First-principles data

Calculations on Pb2ZnO2Cl2 [C2/m] with r2SCAN+rVV10 yield a formation energy of -1.51 eV/atom.
With DFT (PBEsol), we obtain for Sr₂GeO₄ [I4/mmm] a formation energy of -2.54 eV/atom.